First-principles data

Calculations on an adlayer of cod on Ir(100) (1.19 nm² cell, cod: 1,5-cyclooctadiene) with RPBE//rev-vdW-DF2 (remark: not checked against measurements) yield a ΔE_ads per adsorbate (mean, 0.8 nm^-2, negative = exothermic) of -0.82 eV, a ΔE_ads per adsorbate (mean, 1.7 nm^-2, negative = exothermic) of -0.70 eV and a ΔE_ads per adsorbate (mean, 3.4 nm^-2, negative = exothermic) of -0.15 eV.
With RPBE//rev-vdW-DF2, we obtain for MoO₃/Mo(321) (supercell area of 1.11 nm²) (remark: not checked against measurements) a ΔE_ads per adsorbate (mean, 0.9 nm^-2, negative = exothermic) of -5.88 eV, a ΔE_ads per adsorbate (mean, 3.6 nm^-2, negative = exothermic) of -5.72 eV, a ΔE_ads per adsorbate (mean, 7.2 nm^-2, negative = exothermic) of -3.96 eV and a ΔE_ads per adsorbate (mean, 8.1 nm^-2, negative = exothermic) of -3.55 eV.